First-principles data

The (100) surface of Mg5In2Ga (I4/mmm) (8.9 Å film) was studied in HSE (remark: doubtful), where its average DOS within approximately ±0.2 eV of the Fermi level equals 0.334 states/eV per atom.
Within r²SCAN, tetragonal IrY2Si2 (100) (P4/mbm) (9.7-Å-thick slab) is found to have a work function φ of 3.30 eV.
Within GGA-PBEsol, N_O in orthorhombic PdRaO2 (Cmcm) (on 1 of 16 sublattice sites) is found to have a ΔE_sub of 3.25 eV.
Within rMS-RPBEl, Cu substituting for Os in OsSi (Pm-3m) (1 in 16) is found to have an average DOS within approximately ±0.4 eV of the Fermi level of 0.210 states/eV per atom.
As substituting for Sn (site 2 of 3) in Ca2RhIr3Sn4 (C222) (1 in 12) was studied in GGA-PBEsol, where its ΔE_sub equals -0.06 eV.
cubic Ga3AlAu4Zr4 (P-43m) was studied in DFT-LDA (remark: doubtful: it includes the strain energy of another functional's geometry), where its heat of formation equals -0.63 eV/atom.
Within r²SCAN, Nb_W (next to 3 Mo, 4 Ta and 7 W) in rhombohedral MoW4Ta2 (R-3m) (on 1 of 16 sublattice sites) is found to have an average DOS within approximately ±0.4 eV of the Fermi level of 0.424 states/eV per atom.
Within r²SCAN, orthorhombic Ni14MoV (Imm2) is found to have a heat of formation of 0.01 eV/atom.
Ca_Ba in tetragonal MgSrBa2O (P4/mmm) (on 1 of 12 sublattice sites) was studied in HSE, where its average DOS within approximately ±0.4 eV of the Fermi level equals 0.604 states/eV per atom.
Within HSE, monoclinic CuFrAs (C2/m) is found to have a calculated bandgap of 0.00 eV.
hexagonal InTi4MgN2 (P-6m2) was studied in GGA-PBEsol, where its elastic modulus C33 equals 232.8 GPa, its elastic modulus C44 equals 79.16 GPa, its νH equals 0.226, its longitudinal wave speed cL in a polycrystal equals 6.787 km/s, its transverse acoustic velocity vT in polycrystalline form equals 4.038 km/s and its Debye temperature (elastic) equals 549.3 K.
Within r²SCAN, W_Rh in L12 Rh3Ta (on 1 of 24 sublattice sites) is found to have a ΔE_sub of 1.32 eV.